| compound | symmetry | case | functional | remark | result |
|---|---|---|---|---|---|
| orthorhombic LuFe<sub>4</sub>Ge<sub>2</sub> | #58 | (110) face | RPBE | - | *COOH adsorption energy ΔE from RPBE -1.40 eV; *HCOO adsorption energy ΔE from RPBE -3.05 eV; ΔE_COOH* − ΔE_HCOO* calculated with RPBE 1.644 eV |
| orthorhombic YMoO<sub>3</sub> | #62 | (100) face | HSE06, as a correction to r2SCAN | about 0.5 eV less on a face of like energy | EA (HSE06) 1.51 eV; HSE06-calculated ionization energy (IE) 4.18 eV |
| rhombohedral Zr<sub>2</sub>Ti<sub>3</sub>Os | #166 | (02-21) face | DFT-r2SCAN | - | WF 3.79 eV |
| monoclinic Cs<sub>12</sub>BiHg<sub>12</sub>Sb<sub>11</sub>Se<sub>36</sub> | #8 | - | HSEsol | - | net magnetization 0.00 Bohr magnetons per atom |
| Ca2Al2Te2S3 | P-3m1 | - | DFT-r2SCAN | - | shear modulus 15 GPa; Young's modulus 36 GPa |
| monoclinic CuGa<sub>2</sub>AsTe<sub>2</sub> | #8 | - | DFT-HSE06 | - | theoretical direct gap E<sub>g</sub>^dir 0.96 eV; theoretical band gap in the presence of spin-orbit coupling 0.80 eV |
| orthorhombic Er<sub>2</sub>Cu<sub>3</sub>In<sub>5</sub> | #36 | - | DFT-r2SCAN | - | mean atomic volume 20.3 A^3/atom |
| chalcopyrite LiInSe2 | I-42d | - | the study of doping limits (r2SCAN, against HSE06's band edges) | - | E<sub>C</sub> − E<sub>F</sub> at the n-type doping limit -0.158 eV; VBM-referenced Fermi energy at the hole-doping limit 0.54 eV |
| Li2CdZnP2 | R3m | - | DFT-r2SCAN | - | theoretical energy band gap 1.44 eV |
| tetragonal Cu<sub>3</sub>VS<sub>4</sub> | #121 | - | DFT-r2SCAN | - | enthalpy of formation -0.63 eV atom⁻¹ |
| hexagonal HfRhSn | #189 | (30-32) face | DFT-r2SCAN | - | WF 4.21 eV |
| tetragonal Cs<sub>2</sub>GeI<sub>4</sub> | #139 | - | r2SCAN+rVV10 | - | bulk elastic modulus 16 GPa |